## bare non-crystalline InGaZnO4, surface Zn atom (bonded to 3 O, and to Cl of the adsorbate; 1.6 Å below the adsorbate-free surface's top heavy atom) beside intact adsorbed ZnCl2, at a coverage of 0.86/nm²
PBEsol ΔSCF on r2SCAN+rVV10 geometries results
remark: its lab check passed, but had no case like this; one small patch, and a learned potential made the glass
ΔBE(Zn 2p3/2) vs. the substrate peak: 0.63 eV

## (0001) face of wurtzite-structure ZnO after hydroxylation, carrying 5.6 OH bridges per nm², surface Zn atom (bonded to 3 O, and to Cl of the adsorbate; 1.1 Å below the adsorbate-free surface's top heavy atom; one of 2 alike) beside the adsorbed product of the step O-H* + ZrCl4 → O-ZrCl3* + HCl, at a coverage of 0.92/nm²
PBEsol ΔSCF on r2SCAN+rVV10 geometries results
remark: its lab check passed, but had no case like this; the slab has an unscreened polarization field; the slab's own field lowers the top's lines by roughly 0.2 eV against the substrate's; the product may have lower forms
ΔBE(Zn 2p3/2) vs. the substrate peak: 0.36 eV